Calculated properties

formula	symmetry	functional	calculated band gap [eV]
Mg2CoSn	P63/mmc	PBEsol+SOC	0.00